Calculations on cubic perovskite barium ruthenate with r2SCAN meta-GGA yield a density of states within about 0.2 eV of the Fermi energy of 0.244 states/eV per atom, a spin polarisation in the vicinity of the Fermi level of -50.40 % and a highest spin magnetic moment among all atomic sites of 1.623 Bohr magnetons.
With vdW-DF-cx, we obtain for Pb$_2$GeSn (space group P$\bar{4}$m2) a density of states within about 0.2 eV of the Fermi energy of 0.210 states/eV per atom, an average band velocity magnitude at E$_F$ of 6.405 10⁵ m/s, a Hill-averaged shear modulus G$_H$ of 14.67 GPa, a Young's modulus (Voigt–Reuss–Hill average) of 38.88 GPa, a C$_{11}$ of 59.04 GPa and a C$_{12}$ of 20.91 GPa.
With DFT-LDA, we obtain for cobalt niobium selenide (CoNbSe$_4$) (space group P$\bar{6}$m2) (ε$_{biax}$ = -1.5% in the (0001) plane) a density of states within about 0.2 eV of the Fermi energy of 0.728 states/eV per atom.
Calculations on Pb3Si5 (space group Pmm2) (-1% biaxial strain in the (001) plane) with DFT (PBEsol) yield a density of states within about 0.2 eV of the Fermi energy of 0.306 states/eV per atom and an average in-plane stress (tensile positive) of -0.673 GPa.
Calculations on La2FeAlO6 (space group R-3) with DFT (PBEsol) (remark: doubtful: the run may have ended in a false, metastable or unconverged electronic or spin state) yield a density of states within about 0.2 eV of the Fermi energy of 0.502 states/eV per atom, a spin polarisation in the vicinity of the Fermi level of -100 % and a highest spin magnetic moment among all atomic sites of 0.879 Bohr magnetons.
Calculations on cobalt(II) selenide (CoSe) (space group P6$_3$/mmc) (at 3 GPa) with WC yield a density of states within about 0.2 eV of the Fermi energy of 1.001 states/eV per atom and an average band velocity magnitude at E$_F$ of 3.454 10⁵ m/s.
Calculations on La2NiAlO6 (space group P4/mmm) with DFT (PBE) yield a density of states within about 0.2 eV of the Fermi energy of 0.100 states/eV per atom and a spin polarisation in the vicinity of the Fermi level of 2.42 %.
With PBE+SOC, we obtain for gold selenide (Au$_3$Se$_2$) (space group P$\bar{4}$2$_1$m) a density of states within about 0.2 eV of the Fermi energy of 0.667 states/eV per atom.
Calculations on CuGe$_2$SnO$_5$ (space group P3m1) (ε$_{biax}$ = +1.5% in the (0001) plane) with rev-vdW-DF2 yield a density of states within about 0.2 eV of the Fermi energy of 0.267 states/eV per atom, a spin polarisation in the vicinity of the Fermi level of -35.56 %, a highest spin magnetic moment among all atomic sites of 0.141 Bohr magnetons, an elastic strain energy of 4.704 meV per atom and an average in-plane stress (tensile positive) of 3.410 GPa.
With DFT (PBEsol), we obtain for Sb$_2$GaP$_2$As (space group P3m1) (remark: doubtful: it relaxed to a cell whose proportions differ from the given one's by over 8%) a density of states within about 0.2 eV of the Fermi energy of 0.235 states/eV per atom.
Calculations on copper gallium oxide (CuGaO$_2$) (space group R3m) (at 3 GPa) with WC yield a density of states within about 0.2 eV of the Fermi energy of 0.344 states/eV per atom and an average band velocity magnitude at E$_F$ of 1.875 10⁵ m/s.
With DFT (PBE), we obtain for fcc copper ([111] axis strained uniaxially by +1.6%) a density of states within about 0.2 eV of the Fermi energy of 0.292 states/eV per atom, an average band velocity magnitude at E$_F$ of 11.00 10⁵ m/s, an elastic strain energy of 1.663 meV per atom and an applied uniaxial stress (σ > 0 for tension) of 2.896 GPa.
With r2SCAN meta-GGA, we obtain for LaNiSi (space group I41md) (-4.5% biaxial strain in the (001) plane, other dimensions held) a density of states within about 0.2 eV of the Fermi energy of 0.672 states/eV per atom, an elastic strain energy of 62.00 meV per atom and an average in-plane stress (tensile positive) of -11.78 GPa.
Calculations on magnesium cadmium zinc telluride (MgCd$_2$ZnTe$_4$) (space group Pmmm) (at 3 GPa) with DFT (PBE) yield a density of states within about 0.2 eV of the Fermi energy of 0.359 states/eV per atom.
With DFT (PBE), we obtain for NbHfLaKO$_6$ (space group F$\bar{4}$3m) (at 4.5 GPa) a density of states within about 0.2 eV of the Fermi energy of 0.258 states/eV per atom.
With DFT-LDA, we obtain for ReTaSe$_3$Te (space group P3m1) a density of states within about 0.2 eV of the Fermi energy of 0.787 states/eV per atom and a highest spin magnetic moment among all atomic sites of 0.000 Bohr magnetons.
With DFT (PBE), we obtain for titanium niobium nitride (Ti$_2$NbN$_3$) (space group Immm) (ε$_{biax}$ = -2% in the (100) plane) a density of states within about 0.2 eV of the Fermi energy of 0.415 states/eV per atom, an elastic strain energy of 14.72 meV per atom and an average in-plane stress (tensile positive) of -11.65 GPa.
Calculations on vanadium tungsten niobium carbide (V$_2$WNb$_2$C$_5$) (space group R$\bar{3}$m) (ε$_{biax}$ = +2% in the (0001) plane, all other strains zero) with DFT (PBEsol) yield a density of states within about 0.2 eV of the Fermi energy of 0.535 states/eV per atom, an elastic strain energy of 17.88 meV per atom and an average in-plane stress (tensile positive) of 13.98 GPa.
Calculations on InSn (space group P63/mmc) with WC yield a density of states within about 0.2 eV of the Fermi energy of 0.494 states/eV per atom.
With DFT (PBEsol), we obtain for Ti3NbSi4 (space group Pmmm) a density of states within about 0.2 eV of the Fermi energy of 0.580 states/eV per atom.
With DFT (PBE), we obtain for B2 RuSc (space group Pm$\bar{3}$m) a density of states within about 0.2 eV of the Fermi energy of 0.965 states/eV per atom, an average band velocity magnitude at E$_F$ of 4.977 10⁵ m/s, a Hill-averaged shear modulus G$_H$ of 54.71 GPa, a Young's modulus (Voigt–Reuss–Hill average) of 145.5 GPa, a C$_{11}$ of 242.3 GPa and a C$_{12}$ of 92.60 GPa. In the lab, it shows a Young's modulus of 155 GPa (B2).
Calculations on SiC (space group P-6m2) with PBE+D3(BJ) yield a density of states within about 0.2 eV of the Fermi energy of 0.287 states/eV per atom, an average band velocity magnitude at E$_F$ of 10.71 10⁵ m/s and an energy per atom referenced to form 1 in space group P63mc of 1262 meV per atom.
With r2SCAN meta-GGA, we obtain for hcp Ir (space group P63/mmc) (+1% biaxial strain in the (0001) plane) a density of states within about 0.2 eV of the Fermi energy of 1.204 states/eV per atom and an average in-plane stress (tensile positive) of 6.253 GPa.
Calculations on L21 AlRu$_2$Ti with WC yield a density of states within about 0.2 eV of the Fermi energy of 0.881 states/eV per atom and an average band velocity magnitude at E$_F$ of 3.388 10⁵ m/s.
With DFT (PBE), we obtain for manganese cobalt tin oxide (MnCoSn$_2$O$_6$) (space group R3) a density of states within about 0.2 eV of the Fermi energy of 0.621 states/eV per atom, a spin polarisation in the vicinity of the Fermi level of 97.05 % and a highest spin magnetic moment among all atomic sites of 4.275 Bohr magnetons.
With DFT (PBE), we obtain for zirconium vanadium carbide (ZrVC$_2$) (space group R$\bar{3}$m) a density of states within about 0.2 eV of the Fermi energy of 0.440 states/eV per atom and an average band velocity magnitude at E$_F$ of 4.045 10⁵ m/s.
With revPBE, we obtain for the Ti-W compound TiW$_2$ (space group Cmmm) (ε$_{biax}$ = -1.5% in the (001) plane) a density of states within about 0.2 eV of the Fermi energy of 0.935 states/eV per atom, an elastic strain energy of 7.658 meV per atom and an average in-plane stress (tensile positive) of -5.232 GPa.
Calculations on Hf$_2$CN (space group P4/mmm) with r2SCAN meta-GGA yield a density of states within about 0.2 eV of the Fermi energy of 0.206 states/eV per atom and an average band velocity magnitude at E$_F$ of 9.544 10⁵ m/s.
With DFT-LDA, we obtain for cobalt(II) telluride (CoTe) (space group P6$_3$/mmc) (in the unit cell of CrTe) a density of states within about 0.2 eV of the Fermi energy of 2.118 states/eV per atom, an average band velocity magnitude at E$_F$ of 1.758 10⁵ m/s, a spin polarisation in the vicinity of the Fermi level of -55.67 % and a highest spin magnetic moment among all atomic sites of 1.240 Bohr magnetons.
Calculations on titanium iridium platinum silicide (TiIr$_2$PtSi$_4$) (space group Pm) ([010] axis strained uniaxially by -1%) with SCAN yield a density of states within about 0.2 eV of the Fermi energy of 0.451 states/eV per atom.
With DFT (PBE), we obtain for the Nb-Mn compound NbMn (space group R$\bar{3}$m) a density of states within about 0.2 eV of the Fermi energy of 0.998 states/eV per atom and an average band velocity magnitude at E$_F$ of 4.450 10⁵ m/s.
Calculations on the Co-Au-Sn compound Co$_3$Au$_3$Sn$_2$ (space group R$\bar{3}$m) with r2SCAN+rVV10 yield a density of states within about 0.2 eV of the Fermi energy of 0.520 states/eV per atom, a spin polarisation in the vicinity of the Fermi level of -48.02 % and a highest spin magnetic moment among all atomic sites of 1.965 Bohr magnetons.